First-principles data

We ran LDA (Quantum ESPRESSO, on a learned potential's structure) on a (21-30) grain boundary in Ru and found that its boundary energy γ is 2.10 J/m^2.
When the Mo Σ3(111) grain boundary is calculated with r²SCAN, the boundary energy γ is 2.06 J/m^2, the grain-boundary free volume is 0.283 Å and the resistance-area product is 0.748 fΩ m².